compound; symmetry; theory; average DOS within approximately ±0.2 eV of the Fermi level [states/eV per atom]; Fermi-surface average of v_F [10⁵ m/s]
Ga2 Ge1 Zr1; I4/mmm, no. 139; MS-PBEl; 0.516; 5.196